Calculated properties

Q: What does GGA-PBEsol give for the band of the Ga-O stretch of OH bonded to Ga (the higher in wavenumber of 2 such; one mode per cell) at the reacting site before the step O-H* + SiMe3(NMe2) → O-SiMe3* + HNMe2 on amorphous InGaZnO4 surface model (OH coverage = 6.9 nm⁻²) (cell area 1.2 nm²) (remark: such values missed their lab check in r2SCAN+rVV10; one small patch, and a learned potential made the glass)?
A: The ω_harm is 669 cm-1.

Task: estimate the HSE06-D3(BJ) result for the band of the C-H stretch of CH3 bonded to N (the 4th highest in wavenumber of 6 such; 2 modes per cell) at the reacting site after the step Hf(NMe2)4 → Hf(NMe2)3* + NMe2* on bare AlN(10-10) (0.9 nm² cell) (remark: the product may have lower forms).
Answer: intensity-weighted band centre (harmonic) 3050 cm-1

Q: What does r²SCAN give for the vacancy–B complex (Vac_{N}–B_{Ga}) in GaN (gallium nitride) (charge +3, Cs symmetry, local vibrational mode: the 7th highest of 9, in a phonon gap) (remark: its lab check passed, but had no case like this)?
A: The harmonic vibrational wavenumber is 425 cm-1 and the harmonic LVM frequency for ¹⁰B instead of ¹¹B at the defect B site is 428 cm-1.

Task: estimate the r2SCAN+rVV10 result for the band of the bend of OH bonded to Si (mixed with the Si-O stretch of OH bonded to Si; the higher in wavenumber of 2 such; one mode per cell) at the reacting site before the step O-HfCl3* + iPrOH → O-HfCl2(OiPr)* + HCl (earlier: HfCl4 binds at O-H and loses Cl as HCl) on Q³ α-cristobalite SiO2(101) surface (4.9 SiOH nm⁻²) (cell area 1.6 nm²) (remark: such values missed their lab check in r2SCAN+rVV10).
Answer: ω_harm 911 cm-1